Simulation summary

* Co1 Ge4 Ni1 Pt2 (Pm), +1.6% uniaxial strain along [100]: PET-OMat-S (machine-learned potential) E_strained − E_unstrained 1.093 meV/atom, σ_uniaxial (tensile > 0) 1.418 GPa
* C1 Ge5 Si6 (P3m1), +3% biaxial strain in the (0001) plane, other dimensions held: PET-MAD-S 1.6 (machine-learned potential) E_strained − E_unstrained 21.08 meV/atom, direction-averaged in-plane stress σip (positive for tension) 5.432 GPa
* Mg3Cd3S5Se (P3m1), +4.5% shear strain between [1-100] and [11-20]: PBE E_strained − E_unstrained 2.739 meV/atom, stress in shear 0.779 GPa
* InGa2AlO6 (Cm), -1.5% biaxial strain in the (010) plane: PBEsol E_strained − E_unstrained 5.471 meV/atom, direction-averaged in-plane stress σip (positive for tension) -4.960 GPa
* Hf1 Pt1 Se4 (C2/m), -0.8% biaxial strain in the (100) plane: r²SCAN+D3(BJ) E_strained − E_unstrained 1.293 meV/atom, direction-averaged in-plane stress σip (positive for tension) -1.030 GPa
* CuHfTiBi3 (Pmm2), +2.25% shear strain between [001] and [100]: PET-OMAD-S (machine-learned potential) E_strained − E_unstrained 0.854 meV/atom, stress in shear 0.617 GPa
* Al1 Cl3 (C2/m), +1.5% biaxial strain in the (001) plane, other dimensions held: PBE+D3 E_strained − E_unstrained 3.016 meV/atom, direction-averaged in-plane stress σip (positive for tension) 1.345 GPa
* O6 Sn1 Sr2 Ti1 (Fm-3m), -0.8% uniaxial strain along [110]: PBE E_strained − E_unstrained 0.643 meV/atom, σ_uniaxial (tensile > 0) -1.849 GPa
* Al1 In2 P2 Sb1 (I-4m2), -0.75% biaxial strain in the (001) plane: r²SCAN E_strained − E_unstrained 0.892 meV/atom, direction-averaged in-plane stress σip (positive for tension) -0.717 GPa
* NaYbS2 (R-3m), +2% uniaxial strain along [0001], other dimensions held: PBEsol (remark: 4f levels left out) E_strained − E_unstrained 1.705 meV/atom, σ_uniaxial (tensile > 0) 1.450 GPa
* Hf1 Mo1 N2 (P-6m2), +1.5% biaxial strain in the (0001) plane, other dimensions held: PET-OMAD-S (machine-learned potential) E_strained − E_unstrained 9.006 meV/atom, direction-averaged in-plane stress σip (positive for tension) 8.884 GPa
* TiSiO4 (P2), +1.5% uniaxial strain along [001]: rigid-ion Morse (force field) E_strained − E_unstrained 0.625 meV/atom, σ_uniaxial (tensile > 0) 0.921 GPa
* La1 Na1 O6 Ti2 (I-42m), -1.2% biaxial strain in the (100) plane: PBEsol E_strained − E_unstrained 3.924 meV/atom, direction-averaged in-plane stress σip (positive for tension) -4.681 GPa
* As1 In4 P1 Sb2 (P3m1), -2.25% biaxial strain in the (0001) plane, other dimensions held: PBE E_strained − E_unstrained 11.25 meV/atom, direction-averaged in-plane stress σip (positive for tension) -2.602 GPa
* Ga1 N1, -1% uniaxial strain along [11-20]: Stillinger-Weber (force field) E_strained − E_unstrained 1.010 meV/atom, σ_uniaxial (tensile > 0) -2.802 GPa
* α-cristobalite GeO2 (P41212), +1.6% biaxial strain in the (110) plane: PBEsol E_strained − E_unstrained 0.547 meV/atom, direction-averaged in-plane stress σip (positive for tension) 0.657 GPa